Q: What does r²SCAN+rVV10 with HSE06 band edges give for Pnnm RuP2(101) on Fd-3m Si(100)?
A: The valence band lineup (RuP<sub>2</sub> measured from Si) is -0.360 eV and the conduction band lineup (RuP<sub>2</sub> measured from Si) is -0.430 eV.

Q: What does r²SCAN+rVV10 with HSE06 band edges give for SrTiO<sub>3</sub>(110) [Pm-3m] on ScAl<sub>3</sub>N<sub>4</sub>(010) [Cm] [wurtzite (11-20)]?
A: The valence band lineup (SrTiO<sub>3</sub> measured from ScAl<sub>3</sub>N<sub>4</sub>) is -0.712 eV and the conduction band lineup (SrTiO<sub>3</sub> measured from ScAl<sub>3</sub>N<sub>4</sub>) is -2.42 eV.

Q: What does r²SCAN+rVV10 with HSE06 band edges give for NdGaO<sub>3</sub>(001) [Pnma] on CuInS<sub>2</sub>(110) [I-42d] (remark: 4f levels left out)?
A: The valence band lineup (NdGaO<sub>3</sub> measured from CuInS<sub>2</sub>) is -2.36 eV and the conduction band lineup (NdGaO<sub>3</sub> measured from CuInS<sub>2</sub>) is 2.13 eV.

Q: What does r²SCAN with hybrid band edges give for the GaN–Al<sub>0.7</sub>Y<sub>0.3</sub>O<sub>1.5</sub> interface (remark: a learned potential made the glass)?
A: The hole barrier height is 1.38 eV.